At the r2SCAN+rVV10 level, CoFe4 (Fmmm) shows an electronic density of states near the Fermi level (within about 0.2 eV) of 0.445 states/eV per atom, a spin polarisation near the Fermi level of -43.86 % and a highest spin moment of any atom of 2.653 Bohr magnetons.

According to SCAN, MgPt2In3 (R3m) has an electronic density of states near the Fermi level (within about 0.2 eV) of 0.403 states/eV per atom.